First-principles data

AM05 predicts that an arsenic atom occupying a silicon lattice site (As_Si) in Ni2HfSi2 (space group #139) (1 in 18) (remark: doubtful: it includes the strain energy of another functional's geometry) has a substitution energy E_sub of 0.70 eV.

MACE-MPA-0 (machine-learned potential) gives YSi (space group #63) a VRH shear modulus G of 61.89 GPa, a VRH-averaged elastic modulus E of 146.4 GPa, a Poisson's ratio (Hill) of 0.183, a v_L (polycrystal) of 5.993 km/s, a polycrystalline transverse sound velocity of 3.733 km/s and a Debye temperature from elastic constants of 437.9 K.